First-principles data

Calculations on Cu₃TaTe₄(100) on BiCuS₂(001) with r2SCAN+rVV10 yield a work of separation of 0.35 J m⁻².

Calculations on monoclinic ordered Mg₀.₅Hg₀.₅Se (space group C2/m) with r2SCAN+rVV10 yield a modulus of the mercury nuclear quadrupole coupling e²Qq/h of 568 MHz and a highest NQR transition frequency for Hg of 285 MHz.